With PBE+D3(BJ), we obtain for NiBrI [R3m, no. 160] a largest atomic spin magnetic moment of 1.257 Bohr magnetons.
With GGA-PBE, we obtain for SnSi4C3Ge2 [Cm] a lattice constant a of 13.00 Å, a lattice parameter b of 3.197 Å and a cell parameter along the c axis of 9.284 Å.
Calculations on the (001) facet of Hf2TiC3 [I4/mmm, no. 139] (13.5 Å film) with rev-vdW-DF2 (remark: doubtful) yield a WF of 4.27 eV.
Calculations on a substitutional tantalum impurity at the niobium site in HfNbN2 [P-6m2, no. 187] (11.1% Ta) with GGA-PBE yield a lattice constant a of 3.050 Å, a cell parameter along the c axis of 5.549 Å, a mean distance between the dopant and its 6 nearest neighbours of 2.206 Å and a per-atom volume change ΔV/V0 of -0.018 %.